Computed values

According to r2SCAN on r2SCAN+rVV10 geometries, 2H-MoTe$_{2}$ (space group P63/mmc) with V replacing 2% of the Mo atoms (2.6×10²⁰ cm⁻³) (bulk layered crystal, periodic array of neutral dopants, at the undoped r2SCAN+rVV10 lattice, no spin-orbit coupling) (remark: not checked against measurements) has a number of free holes per dopant of 1.